Crystal; Symmetry; Case; Functional; Result
CaInSn4; Cmmm; -; r2SCAN meta-GGA; ΔHf -0.11 eV atom⁻¹
HgCu2K3Cl9; C2/m; -; r2SCAN+rVV10; "minimum copper–chlorine bond distance d_min 2.34 Å; minimum mercury–chlorine bond distance d_min 2.58 Å; minimum potassium–chlorine bond distance d_min 3.39 Å"
BiCo6Y12; Im-3; -; r2SCAN meta-GGA; "11 component of the elastic stiffness tensor in Voigt notation 96.1 GPa; 12 component of the elastic stiffness tensor in Voigt notation 34.7 GPa; 44 component of the elastic stiffness tensor in Voigt notation 31.9 GPa"
CuIrRhTi; F-43m; -; r2SCAN meta-GGA; "plasma frequency ωp 4.87 eV; rms Fermi velocity ⟨v_F²⟩^(1/2) 4.04 ×10⁵ m/s; ρ·λ 9.43 ×10⁻¹⁶ Ω m²"
Al2Ir2Mg; P4/mbm; -; r2SCAN meta-GGA; "CIELAB lightness L* 80; CIELAB a* (+ red, − green) -1; CIELAB yellow-blue coordinate b* 4; CIELAB chroma 4"
K2IrI6O18; R-3; -; HSE06 hybrid DFT; max abs(m) in Ir atomic spheres 0.52 Bohr magnetons
VZnSF5; P-1; -; r2SCAN+U; "avg. Bader vol. (Zn) 10.8 Å3; avg. Bader vol. (V) 7.1 Å3; avg. Bader vol. (S) 30.8 Å3; avg. Bader vol. (F) 14.7 Å3"
CrLiF4; P2_1/c; -; r2SCAN+U; "minimum chromium–fluorine bond distance d_min 1.88 Å; minimum lithium–fluorine bond distance d_min 2.01 Å"
KPuO5P; C2/c; -; r2SCAN shifted to the HSE06 gap; "zero-frequency electronic refractive index 1.81; ε∞ 3.29; refractive index at 589 nm 1.88; optical anisotropy Δn in the long-wavelength limit 0.341; optical birefringence at 589 nm 0.459; direct absorption onset at α = 1 μm⁻¹ 3.09 eV"
BiLi6KO6; R-3m; -; r2SCAN meta-GGA; "G-modulus 47.4 GPa; modulus of elasticity 121 GPa; Poisson's ratio σ 0.27; mass per unit volume 4.32 g/cm3; bulk modulus 89.5 GPa; elastic anisotropy (universal index) 0.87"
CaIr2Zn2B; P4/mmm; 193Ir Mössbauer spectrum; r2SCAN meta-GGA; Ir isomer shift relative to Ir metal -0.13 mm/s
NpPbK2Cl8; P2/m; -; r2SCAN+U; calculated bandgap 1.57 eV